First-principles data

[WC] ZrTaCoNi3 [R3m] (remark: doubtful: the average over energy may be far from the value at the Fermi level itself, and can even change the other way): mean density of states in a window of roughly ±0.4 eV centred on E_F = 1.128 states/eV per atom